Computed values

Task: estimate the HSE06 result for an In vacancy with added H near the interface of amorphous Al2O3 on amorphous In3GaZn2O8 (2.3 Å into the amorphous In3GaZn2O8 from interface 1) (remark: one site in one model; the glass itself may hold the carrier; the passivant doesn't stay bonded at the defect; this method missed its lab check).
Answer: thermodynamic transition level ε(+1/0) relative to the valence band maximum of amorphous In3GaZn2O8 1.29 eV

Task: estimate the r²SCAN result for Al on In's site near the interface of amorphous HfO2 on amorphous In3GaZn2O8 (1.5 Å into the amorphous In3GaZn2O8 from interface 1) (remark: one site in one model; a metastable level in HSE06; the glass itself may hold the carrier; includes a wider rearrangement of the stack; the same calculation in HSE06 missed its lab check).
Answer: thermodynamic transition level ε(+2/+1) relative to the valence band maximum of amorphous In3GaZn2O8 0.07 eV